Simulation summary

Ti2TaIr (space group P4/mmm) by SCAN (remark: doubtful: it includes the strain energy of another functional's geometry) => structural energy difference relative to the Ama2 form 118.8 meV/atom